Calculated properties

According to transition-state theory on rev-vdW-DF2//r2SCAN+rVV10, the reaction OH* + OctSH → C8H17S* + H2O (OctSH = 1-octanethiol) on methylated amorphous SiO₂ as a model for SiOCH, with 2.8 Si–CH₃ nm⁻² and 1.4 OH nm⁻² (2.90 nm² slab cell, gas phase at 10 Pa) (remark: this method missed its lab check on sticking probabilities; one patch of a glass that a learned potential made; the slab may have a lower form) has an Arrhenius activation energy for reaction from the adsorbed state (250 °C) of 1.46 eV, a log10 of the rate constant from the adsorbed state in s⁻¹ at 250 °C of -2.9, a base-10 logarithm of the reverse rate coefficient in s⁻¹ at 250 °C of 6.2 and a log10 of the reaction probability per impingement at T = 250 °C of -14.7.